Calculated properties

According to SG4, lithium zinc chloride (space group P-42m, No. 111) has a formation enthalpy of -1.5 eV per atom.